DFT results

r²SCAN ΔSCF on r²SCAN+rVV10 geometries gives a C atom (in a molecule with no bond to the surface; bonded to 2 H, N and C; one of 2 alike) of intact adsorbed trimethyl(pyrrolidino)silane on hydroxylated α-Al2O3(0001), with 15.3 bridging OH per nm² (coverage 0.73 per nm²) (remark: not checked against measurements) a core-level C 1s binding-energy shift (relative to C bonded to 2 H, N and C in gaseous SiMe3(NC4H8)) of -0.88 eV, an initial-state part of the C 1s shift (relative to C bonded to 2 H, N and C in gaseous SiMe3(NC4H8)) of -0.02 eV and a final-state (screening) part of the C 1s shift (relative to C bonded to 2 H, N and C in gaseous SiMe3(NC4H8)) of -0.86 eV.
PBEsol ΔSCF on r²SCAN+rVV10 geometries gives a C atom (bonded to O and 2 C; one of 2 alike) of intact adsorbed acetylacetone (enol) on hydroxylated monoclinic HfO2(-111) slab carrying 2.3 terminal OH groups, 2.3 bridging OH groups and 2.3 H2O molecules per square nanometer of surface (surface coverage 0.76 nm⁻²) (remark: not checked against measurements; at best metastable, as a reacted form is lower; less sure, as electrons probably drifted into a level that the hole pulls down) a ΔBE of C 1s with respect to C bonded to O and 2 C in isolated acetylacetone (C-O 1.25 Å, C-C 1.43 to 1.50 Å) of -0.18 eV.
PBEsol ΔSCF on r²SCAN+rVV10 geometries gives a C atom (bonded to 2 H and 2 C) of intact adsorbed (3-aminopropyl)triethoxysilane on dried amorphous SiO2, with strained, exposed Si and 1.4 free OH per nm² (coverage 0.69 per nm²) (remark: not checked against measurements; one small patch, and a learned potential made the glass; the surface is metastable, as it has a lower form) a core-level C 1s binding-energy shift (relative to C bonded to 2 H and 2 C in gaseous APTES) of 0.76 eV.
PBEsol ΔSCF on r²SCAN+rVV10 geometries gives a C atom (bonded to 2 F and C) of intact adsorbed hexafluorobutadiene on bare (0001)-oriented β-Si3N4 surface (surface coverage 0.67 nm⁻²) (remark: not checked against measurements; the surface is metastable, as it has a lower form; at best metastable, as a reacted form is lower; less sure, as electrons probably drifted into a level that the hole pulls down) a C 1s CLS vs. the C site with 2 F and one C as bonded neighbors in gas-phase C4F6 of 0.27 eV.
HSE06 ΔSCF on r²SCAN+rVV10 geometries gives a C atom (in C3H9Si; bonded to 3 H and Si; C-Si 1.87 Å) of reacted SiMe3Cl (split into C3H9Si (on O) and Cl (on Zr)) on fluorinated (001) surface of monoclinic ZrO2 with a bridging F coverage of 7.5 nm⁻² (surface coverage 0.93 nm⁻²) (remark: not checked against measurements; other products may be lower) a ΔEB(C 1s) relative to C bound to one Si and 3 H in gaseous (CH3)3SiCl of -0.59 eV.
RPBE ΔSCF on r²SCAN+rVV10 geometries predicts that a C atom (in C14H18Ru; bonded to H and 2 C, and to Ru of the surface; C-C 1.44 Å, C-surface Ru 2.26 Å; one of 2 alike) of reacted Ru(EtCp)2 (rearranged) on bare Ru(0001) (coverage 0.99 per nm²) (remark: not checked against measurements; other products may be lower) has a core-level C 1s binding-energy shift (relative to C bonded to H, 2 C and Ru in gaseous Ru(EtCp)2, a mean over 8 such atoms, after adding the adsorbate-free surface's work function) of -0.74 eV.